GFN1-xTB (tight binding) predicts that MoWZr2S8 (No. 156) (at 1 GPa) (remark: doubtful: it relaxed to a cell whose proportions differ from the given one's by over 8%) has a volume of 18.9 Å³ per atom.
HSE06 predicts that HfSi2Ge3 (No. 156) has a computed smallest direct gap of 0.915 eV.